We ran r²SCAN on In3NAsSb (space group Cm) (ordered Cm structure with 56% unlike-atom pairs) and found that its energy relative to the Cm order with 33% unlike pairs is -45.60 meV/atom.
When Zn2HgMg3S6 (space group P1) (ordered P1 structure with 47% unlike-atom pairs) is calculated with GGA-PBEsol, the energy relative to the Cm order with 33% unlike pairs is -0.557 meV/atom.
We ran OFR2 on SiSbTe3 (space group Cm) (remark: doubtful: it includes the strain energy of another functional's geometry) and found that its energy relative to the Cm order with 33% unlike pairs is -0.013 meV/atom.